A (110) slab of RaTe (ca. 13 Å thick, outermost radium exchanged for strontium) was studied in HSE03, where its calculated band-gap energy equals 1.81 eV.
Experiment gives CoPt (phase not stated) a band gap of 0 eV (metallic, no gap). Within SCAN, fct CoPt is found to have a calculated band-gap energy of 0.00 eV.
Within vdW-DF3-opt1, the La2ZnPtO6 (11-20) surface in #148 (film thickness 11.4 Å) is found to have a calculated band-gap energy of 0.76 eV.
A (001) slab of Ti3Ni (film thickness ~8 Å) was studied in HSE06 hybrid DFT, where its calculated band-gap energy equals 0.00 eV.
Ti4TaRu5 in #123 was studied in HISS, where its calculated band-gap energy equals 0.00 eV.
Within DFT (PBEsol), the Sc2HfIr2 (11-20) surface in #164 (film thickness 4.5 Å) is found to have a calculated band-gap energy of 0.00 eV.
the Cu3Au-type PtNi3 (111) surface (film thickness 6.2 Å) was studied in DFT-LDA, where its calculated band-gap energy equals 0.00 eV.
Within r2SCANh, CsK4CuBi2 in #166 is found to have a calculated band-gap energy of 1.10 eV.